Calculated properties

Crystal	Symmetry	Functional	HSE06 electron DOS mass [m₀]
CaSiTeO6	P312	HSE06 with spin-orbit coupling where it matters, at 300 K	0.56